Simulation summary

Within TASK on r2SCAN geometries, wurtzite CdS (P63mc) with I on 2.78% of the S sites (5.5×10²⁰ cm⁻³) (periodic array of neutral dopants, at the undoped r2SCAN+rVV10 lattice, no spin-orbit coupling) (remark: not checked against measurements) is found to have a dopant-induced VB edge shift (host-core reference) of -0.014 eV, a VBM spectral weight of 96 %, a VBM weight on I of 0.7 %, a change in CBM energy due to doping, with the host atom cores as reference of -0.057 eV, a CBM spectral weight of 99 % and an I character of the CBM of 0.7 %. the aqueous conversion of [Hf(C6H4O2)(OH)(H2O)4]⁺ (pentagonal bipyramidal, singlet, ligand bound by 2 phenolic O) to [Hf(C6H4O2)(OH)(H2O)5]⁺ (dodecahedral, singlet, ligand bound by 2 phenolic O) (balanced by liquid water; ligand, in any protonation state: catecholate) was studied in PBE0-D3(BJ)/SMD//B3LYP-D4 with no outer waters (remark: not checked against measurements), where its standard free energy change ΔG° at 25 °C equals 31.9 kJ mol⁻¹.